Simulation summary

PET-OMat-S+D3(BJ) (machine-learned potential) gives YVS4 (No. 2) a volume per atom of 23 A^3/atom.